DFT results

- monoclinic Ba₃ZnCdSb₄ (space group Cm, No. 8): r2SCAN highest Gamma-point phonon wavenumber of the calculated cell 179.8 cm^-1, mixing enthalpy with respect to C2/m Ba₃Zn₂Sb₄ and C2/m Ba₃Cd₂Sb₄ 6.143 meV/atom
- monoclinic Al₈C₂S₇O (space group Cm, No. 8): r2SCAN highest Gamma-point phonon wavenumber of the calculated cell 755.5 cm^-1
- orthorhombic K₃NaC₄N₄ (space group Fmm2, No. 42): PBEsol highest Gamma-point phonon wavenumber of the calculated cell 2107 cm^-1
- rhombohedral TaPd₃ (space group R3̄m, No. 166): SevenNet-0 (machine-learned potential) highest Gamma-point phonon wavenumber of the calculated cell 190.7 cm^-1
- Ag2Zn2AlGaTe6 (space group P1): r2SCAN highest Gamma-point phonon wavenumber of the calculated cell 324.2 cm^-1, mixing enthalpy with respect to Cm AgZnGaTe₃ and Cm AgZnAlTe₃ 0.229 meV/atom
- V3C2N (space group C2/m): GFN1-xTB (tight binding) highest Gamma-point phonon wavenumber of the calculated cell 518.8 cm^-1
- monoclinic BaAs₃ (space group P2₁/c, No. 14): HSE06 highest Gamma-point phonon wavenumber of the calculated cell 270.7 cm^-1
- monoclinic Cs₂MgPbSe₂S₂ (space group C2, No. 5): HSE06 highest Gamma-point phonon wavenumber of the calculated cell 315.7 cm^-1, mixing enthalpy with respect to I4̄2m Cs₂MgPbSe₄ and I4̄2m Cs₂MgPbS₄ 3.825 meV/atom
- orthorhombic Ca₂PdO₄ (space group Cmmm, No. 65): LDA highest Gamma-point phonon wavenumber of the calculated cell 549.2 cm^-1
- SrRu2SiGe (space group I4mm): PET-OMat-S (machine-learned potential) highest Gamma-point phonon wavenumber of the calculated cell 376.1 cm^-1, mixing enthalpy with respect to I4/mmm SrRu₂Ge₂ and I4/mmm SrRu₂Si₂ -2.017 meV/atom
- H2BiSbS4 (space group Cm): rVV10 highest Gamma-point phonon wavenumber of the calculated cell 2501 cm^-1
- monoclinic Sn₂Si₃Ge₃ (space group Pm, No. 6): r2SCAN highest Gamma-point phonon wavenumber of the calculated cell 393.9 cm^-1, mixing enthalpy with respect to Pmn21 SnGe₃ and Pmn21 SnSi₃ 9.113 meV/atom
- Cu3SbTe2S2 (space group Cmm2): SevenNet-0 (machine-learned potential) (remark: doubtful: it relaxed to a cell whose proportions differ from the given one's by over 8%) highest Gamma-point phonon wavenumber of the calculated cell 261.3 cm^-1, mixing enthalpy with respect to P4̄3m Cu₃SbS₄ and P4̄3m Cu₃SbTe₄ 11.55 meV/atom
- Sr2Ca2Cd2As2SbP (space group Cm): HSE06 highest Gamma-point phonon wavenumber of the calculated cell 241.5 cm^-1, mixing enthalpy with respect to Cmc21 SrCaCdAsSb and Cmc21 SrCaCdAsP 14.28 meV/atom
- FrRb2I3 (space group P-3m1): r2SCAN highest Gamma-point phonon wavenumber of the calculated cell 88.02 cm^-1
- trigonal Ba₂BO₃Br (space group P321, No. 150): r2SCAN highest Gamma-point phonon wavenumber of the calculated cell 1226 cm^-1
- α-AlF₃ (space group R3̄c, No. 167): PBEsol highest Gamma-point phonon wavenumber of the calculated cell 694.2 cm^-1
- monoclinic La₂SeSO₆Cl₂ (space group Pm, No. 6): r2SCAN highest Gamma-point phonon wavenumber of the calculated cell 1002 cm^-1, mixing enthalpy with respect to P21/m LaSeO₃Cl and P21/m LaSO₃Cl 0.758 meV/atom
- triclinic Cu₄Sn₂S₂TeSe₃ (space group P1, No. 1): PBEsol highest Gamma-point phonon wavenumber of the calculated cell 294.2 cm^-1, mixing enthalpy with respect to Cmc21 Cu₂SnSSe₂ and Cmc21 Cu₂SnSTe₂ 5.170 meV/atom
- monoclinic Sn₂Sb₂Te₃Se₂ (space group Cm, No. 8): LDA (remark: doubtful: differences from other cells or methods may come from unequal k-meshes, smearings or other settings) highest Gamma-point phonon wavenumber of the calculated cell 156.8 cm^-1
- monoclinic SrCaBr₄ (space group P2/m, No. 10): HSE06+D3 highest Gamma-point phonon wavenumber of the calculated cell 214.3 cm^-1
- monoclinic Na₂La₂Se₃S (space group Cm, No. 8): r2SCAN highest Gamma-point phonon wavenumber of the calculated cell 213.4 cm^-1, mixing enthalpy with respect to R3̄m NaLaSe₂ and R3̄m NaLaS₂ 3.242 meV/atom
- orthorhombic Hg₄Se₃Te (space group Amm2, No. 38): SevenNet-l3i5+D3(BJ) (machine-learned potential) highest Gamma-point phonon wavenumber of the calculated cell 166.5 cm^-1
- orthorhombic CaCoAgGe₂ (space group F222, No. 22): PET-OMat-S (machine-learned potential) highest Gamma-point phonon wavenumber of the calculated cell 226.2 cm^-1